{"formula": "amorphous SiO₂ film surface with an areal OH density of 4.1/nm²", "case": "reaction Ru(tmm)(CO)3 → Ru(tmm)(CO)2* + CO (Ru(tmm)(CO)3 = tricarbonyl(trimethylenemethane)ruthenium) at a full inhibitor layer of acetic acid (bound by AcOH + OH* → C2H3O2* + H2O; 3.4 per nm²), less one molecule per cell,, lateral cell area: 1.45 nm²", "xc": "r2SCAN+rVV10", "remark": "one patch of a glass that a learned potential made; the slab has a lower form", "Bader charge on the reacting O atom in the transition state [e]": -1.67, "Bader charge on the reacting Ru atom in the transition state [e]": 0.85, "Bader charge on the reacting C atom in the transition state [e]": 1.17}
{"formula": "amorphous Al₂O₃ film surface with an areal OH density of 7.2/nm²", "case": "reaction O-[C3H9Si]* + AlMe3 → O-AlMe2* + [C3H9Si]Me (AlMe3 = trimethylaluminium) at a full inhibitor layer of (dimethylamino)trimethylsilane (bound by SiMe3(NMe2) + H* → SiC3H9* + C2H7N; 2.7 per nm²), lateral cell area: 1.11 nm²", "xc": "r2SCAN+rVV10", "remark": "one patch of a glass that a learned potential made; the slab has a lower form", "Bader charge on the reacting O atom in the transition state [e]": -1.72, "Bader charge on the reacting Si atom in the transition state [e]": 2.95, "Bader charge on the reacting Al atom in the transition state [e]": 2.44, "Bader charge on the reacting C atom in the transition state [e]": -0.74}
{"formula": "OH-terminated monoclinic HfO₂(-111) (2.3 terminal and 2.3 bridging OH nm⁻²)", "case": "reaction Hf(NMe2)4 → HfC6H18N3* + C2H6N(H)* (in which the surface's O-H bond parts, with what it took from the surface in brackets; Hf(NMe2)4 = tetrakis(dimethylamido)hafnium), lateral cell area: 1.31 nm²", "xc": "r2SCAN+rVV10", "Bader charge on the reacting O atom in the transition state [e]": -1.34, "Bader charge on the reacting H atom in the transition state [e]": 0.58, "Bader charge on the reacting Hf atom in the transition state [e]": 2.49, "Bader charge on the reacting N atom in the transition state [e]": -1.24}
{"formula": "β-phase Si₃N₄(0001) covered by 6.0 OH and 6.0 NH per nm²", "case": "reaction O-H* + Hf(NMe2)4 → O-Hf(NMe2)3* + HNMe2 (Hf(NMe2)4 = tetrakis(dimethylamido)hafnium), lateral cell area: 1.50 nm²", "xc": "r2SCAN+rVV10", "remark": "the slab has a lower form", "Bader charge on the reacting O atom in the transition state [e]": -1.53, "Bader charge on the reacting H atom in the transition state [e]": 0.58, "Bader charge on the reacting Hf atom in the transition state [e]": 2.39, "Bader charge on the reacting N atom in the transition state [e]": -1.25}
{"formula": "clean (110) surface of tungsten", "case": "reaction [C4H10O3P]H* + HfCp(NMe2)3 → [C4H10O3P]Hf(C5H5)(NMe2)2* + HNMe2 (HfCp(NMe2)3 = (cyclopentadienyl)tris(dimethylamido)hafnium) at a full inhibitor layer of butylphosphonic acid (bound by BuPO3H2 → PC4H10O3* + ½ H2; 5.4 per nm²), less one molecule per cell,, lateral cell area: 1.48 nm²", "xc": "r2SCAN+rVV10", "remark": "an unconfirmed saddle; the reference layer relaxed to a lower form", "Bader charge on the reacting O atom in the transition state [e]": -1.49, "Bader charge on the reacting H atom in the transition state [e]": 0.59, "Bader charge on the reacting Hf atom in the transition state [e]": 2.34, "Bader charge on the reacting N atom in the transition state [e]": -1.24}
{"formula": "amorphous InGaZnO₄ film surface with an areal OH density of 6.9/nm²", "case": "reaction Mo(CO)6 → Mo(CO)5* + CO, lateral cell area: 1.16 nm²", "xc": "r2SCAN+rVV10", "remark": "one patch of a glass that a learned potential made; the slab has a lower form", "Bader charge on the reacting O atom in the transition state [e]": -1.25, "Bader charge on the reacting Mo atom in the transition state [e]": 1.48, "Bader charge on the reacting C atom in the transition state [e]": 1.09}
{"formula": "amorphous TiO₂ film surface with an areal OH density of 4.1/nm²", "case": "reaction O-H* + Ru(tmm)(CO)3 → O-Ru(CO)3(tmm·H)* (Ru(tmm)(CO)3 = tricarbonyl(trimethylenemethane)ruthenium) at a full inhibitor layer of pyridine (bound by pyridine + H* → C5H6N*; 1.4 per nm²), lateral cell area: 1.46 nm²", "xc": "r2SCAN+rVV10", "remark": "an unconfirmed saddle; one patch of a glass that a learned potential made; the reference layer relaxed to a lower form", "Bader charge on the reacting O atom in the transition state [e]": -1.18, "Bader charge on the reacting H atom in the transition state [e]": 0.60, "Bader charge on the reacting Ru atom in the transition state [e]": 0.96, "Bader charge on the reacting C atom in the transition state [e]": -0.10}
{"formula": "OH-covered Cu₂O(100) (5.6 bridging OH per nm²), a model for native Cu oxide", "case": "reaction O-H* + MoCl5 → O-MoCl4* + HCl at a full inhibitor layer of bis(dimethylamino)dimethylsilane (bound by SiMe2(NMe2)2 + H* → SiC4H12N* + C2H7N; 1.4 per nm²), lateral cell area: 1.43 nm²", "xc": "r2SCAN+rVV10", "remark": "an unconfirmed saddle", "Bader charge on the reacting O atom in the transition state [e]": -1.13, "Bader charge on the reacting H atom in the transition state [e]": 0.51, "Bader charge on the reacting Mo atom in the transition state [e]": 1.89, "Bader charge on the reacting Cl atom in the transition state [e]": -0.61}